Simulation summary

| Compound | Space group | Theory | Worst-axis ρ0λ [×10⁻¹⁶ Ω m²] |
|---|---|---|---|
| BiZnPd6Ba2 | C2/m, No. 12 | DFT-r2SCAN | 52.4 |
| CuCoSc2 | P4/mmm, No. 123 | DFT-r2SCAN | 25.7 |
| GaPtLa | Pnma, No. 62 | DFT-r2SCAN | 27.2 |
| Bi2AuNi | P-3m1, No. 164 | DFT-r2SCAN | 19.4 |
| Ag5Pd6Mg | Cmmm, No. 65 | DFT-r2SCAN | 15.1 |
| TmOs2 | P63/mmc | DFT-r2SCAN | 14.9 |
| SnCdLaH | P4/nmm, No. 129 | DFT-r2SCAN | 170 |
| Ir5Mg2Si3 | Cmc21, No. 36 | DFT-r2SCAN | 36.3 |